[PBEsol] orthorhombic InS in Pnnm, W substituting for In, 1 in 16: lattice constant a = 3.933 Å, b = 11.33 Å, c = 3.928 Å, average nearest-neighbor distance at the 4-coordinate dopant site = 2.413 Å, relative variation of the volume per atom = -5.116 %
[PBEsol] SrCaO2 in P4/mmm, (110) surface plane, 17.4 Å film: conduction band minimum below the vacuum level = 0.99 eV
[HSE06] Mg4Ir2GeSi in P-6m2, (11-20) surface plane, 6.3 Å film (remark: doubtful): electronic DOS in a window of about ±0.2 eV centered on the Fermi energy = 0.398 states/eV per atom
[r2SCAN] FeIr2 in P-3m1, (11-20) surface, 6.7 Å film: work function φ = 4.47 eV
[PBEsol] sodium hexafluorogallate in R-3, zinc-on-gallium substitution (Zn_Ga), 1 in 4: total magnetic moment per cell = 1 Bohr magnetons, maximum local spin moment = 0.265 Bohr magnetons
[PBEsol] MgMnSi in P4/nmm, neutral Mg vacancy, 24-atom cell: electronic DOS in a window of about ±0.4 eV centered on the Fermi energy = 0.576 states/eV per atom, spin polarization near the Fermi level = -18.37 %, total magnetic moment per cell = 13.8 Bohr magnetons, maximum local spin moment = 1.867 Bohr magnetons
[PBEsol] In3Ga5P2Sb6 in Pmm2, neutral Ga-on-Sb antisite (site 3 of 6), 32-atom cell, from the pure elements: defect formation energy = 0.88 eV
[r2SCAN] 6R-tantalum diselenide, aluminum-on-tantalum substitution (Al_Ta) (site 1 of 2), 1 in 8 (remark: doubtful: it includes the strain energy of another functional's geometry): substitution energy E_sub = 0.51 eV
[r2SCAN] SrPdAuAs2, (100) film, about 9 Å thick (on the ordered crystal's own axes), with Cd for the outermost Au: electronic DOS in a window of about ±0.2 eV centered on the Fermi energy = 0.368 states/eV per atom
[PBEsol] fluorite calcium fluoride, (311) surface plane, 11.4 Å film: conduction band minimum below the vacuum level = 1.45 eV
[MACE-MPA-0 (machine-learned potential)] Ni6SiSb in P4/mmm, germanium-on-antimony substitution (Ge_Sb), 1 in 4: substitution energy E_sub = -0.58 eV
[r2SCAN] barium aluminate in P21/m (remark: doubtful): direction-averaged hole mass m_h (harmonic mean) = 2.118 m_0
[SOGGA] BiSO in I4/mmm, (100) surface plane, 3.9 Å film: ionization potential (IP) = 5.14 eV
[PBEsol] MgAg2GeS4 in I-4: bulk modulus = 65 GPa
[r2SCAN] TaNi4Ga in C2/m, (010) surface plane, 11.7 Å film: surface energy = 2.56 J m⁻²
[HLE17] VIrAl2 in Fm-3m, (110) surface plane, 6.4 Å film: electronic DOS in a window of about ±0.2 eV centered on the Fermi energy = 0.549 states/eV per atom, spin polarization near the Fermi level = 1.45 %, maximum local spin moment = 2.937 Bohr magnetons
[rVV10] HfZrNbS6 in P312, two-dimensional (2D) nanosheet, 1 layer: work function φ = 5.54 eV
[HSE06] CsKAgSb in Ama2, neutral silver antisite on the potassium site (Ag_K), 32-atom cell, from the pure elements (remark: doubtful: it includes the strain energy of another functional's geometry): defect formation energy = 1.58 eV
[r2SCAN] CaPtSb in Pnma, arsenic-on-antimony substitution (As_Sb), 25% As: electronic DOS in a window of about ±0.4 eV centered on the Fermi energy = 0.389 states/eV per atom
[PBEsol] α-Cu3V2O8 in P-1, C substituting for O (site 2 of 4), 1 in 16 (remark: doubtful): substitution energy E_sub = 3.56 eV
[r2SCAN] LiCu2Si in Fm-3m, (110) surface plane, 4.0 Å film: calculated VBM–CBM gap = 0.00 eV
[DD-PBE0] cotunnite hafnium oxide in Pnma, cadmium-on-hafnium substitution (Cd_Hf), 1 in 8: calculated largest energy gap near the Fermi level = 3.995 eV, calculated energy separation between the highest filled and lowest empty states = 0.652 eV, total magnetic moment per cell = 2 Bohr magnetons, maximum local spin moment = 0.561 Bohr magnetons; vs measured: undoped HfO2 (amorphous): band gap = 5.7 eV (electron energy loss spectroscopy)
[r2SCAN] Ba4PI5 in C2/m (remark: doubtful): direction-averaged hole mass m_h (harmonic mean) = 3.550 m_0
[LDA] Cr23C6 in Fm-3m (remark: doubtful: it includes the strain energy of another functional's geometry): formation energy from the elements = -0.13 eV atom⁻¹; vs measured: formation enthalpy = -328.44 kJ/mol (298 K)
[PBEsol] GeSi2C2Sn in P63mc, As substituting for Sn, 1 in 8: electronic DOS in a window of about ±0.4 eV centered on the Fermi energy = 0.190 states/eV per atom
[r2SCAN] β-Sr2SiO4 in P21/c, In substituting for Si, 1 in 4 (remark: doubtful): substitution energy E_sub = 8.14 eV
[r2SCAN] Bi3SeS3 in P21/m: shear modulus (VRH average) = 16.01 GPa, Hill Young's modulus E_H = 42.26 GPa, Poisson's ratio ν_H in the Hill approximation = 0.320, polycrystalline P-wave velocity = 3.026 km s⁻¹, isotropic aggregate V_S = 1.557 km s⁻¹, Debye temperature from elastic constants = 169.3 K
[SevenNet-0 (machine-learned potential)] Ba2Pt4InSn in P-3m1: min. optical phonon freq. at Γ (imag. as negative) = 24.67 cm⁻¹
[HLE16] InAl6P7 in I-4m2, neutral In interstitial, 28-atom cell: calculated energy separation between the highest filled and lowest empty states = 0.000 eV
[MACE-MPA-0 (machine-learned potential)] Mg2ZrPt3 in P4/mmm, neutral Pt vacancy (next to 8 Mg and 4 Pt), 24-atom cell, from the pure elements: defect formation energy = 1.53 eV
[PBEsol] H2MnOCl2 in Pnma, P substituting for O, 12.5% P (remark: doubtful: the cell isn't fully relaxed): total magnetic moment per cell = 39 Bohr magnetons, maximum local spin moment = 4.232 Bohr magnetons
[r2SCAN] Ba2ScPd4Sb3 in C222: lattice constant a = 6.577 Å, b = 6.595 Å, c = 11.15 Å